First-principles data

[r2SCAN+rVV10] GdIrSb (#62) (remark: the magnetic order is undecided): largest local moment = 7.06 μ_B, μ_0M_s = 0.00 T, abs((N_↑ − N_↓)/(N_↑ + N_↓)) at E_F = 0.00 %, energy of the lowest non-ferromagnetic order relative to the ferromagnetic state = -6 meV per magnetic atom